Calculations on FrCuO2 (francium copper oxide) (space group Cmcm) with r²SCAN yield a formation energy of -1.10 eV/atom.
Calculations on Ca3Mg3La4 intermetallic (space group P2/m) with PET-MAD-S 1.6 (machine-learned potential) (remark: doubtful: the cells may differ in a second way, such as a distortion that only some of them made, so their differences needn't come from the stated change) yield a highest zone-centre vibration of the computed cell of 199.1 cm⁻¹.
Calculations on HfNb2Ti3N6 (hafnium niobium titanium nitride) (space group P312) with PBEsol yield a density of 7.891 g/cm³, a mean distance to the nearest neighbour of 2.166 Å, a lattice constant a of 5.119 Å, a lattice constant c of 5.488 Å and a mean distance from the Ti site to its 6 nearest neighbours of 2.169 Å.
Calculations on NaScRuH6 (sodium scandium ruthenium hydride) (space group F-43m) with r2SCAN+SOC yield a hole mass (harmonic mean over directions) of 4.995 m_e.
With BEEF-vdW, we obtain for Mg2ScZn6 intermetallic (space group P6/mmm) a volume of 17.6 Å³/atom.
Calculations on ZrRuTe (space group F-43m) with PBEsol yield an elastic constant C44 of 64.78 GPa, a Poisson's ratio (Hill average) of 0.312, a longitudinal speed of sound in a polycrystal of 5.325 km/s, a transverse speed of sound in a polycrystal of 2.782 km/s and an elastic Debye temperature of 339.1 K.
With HSE06, we obtain for InAl5As3Sb3 (space group P3m1) ((11-20) biaxial strain, ε = -1%) a volume of 26.6 Å³/atom.
Calculations on V2ZrTiN4 (vanadium zirconium titanium nitride) (space group Cmmm) with PET-MAD-S 1.6 (machine-learned potential) (remark: not the ground state) yield a shear modulus (Hill average) of 134.5 GPa, a Young's modulus (Hill average) of 347.5 GPa, a Poisson's ratio (Hill average) of 0.292, a longitudinal speed of sound in a polycrystal of 8.531 km/s, a transverse speed of sound in a polycrystal of 4.621 km/s and an elastic Debye temperature of 717.6 K.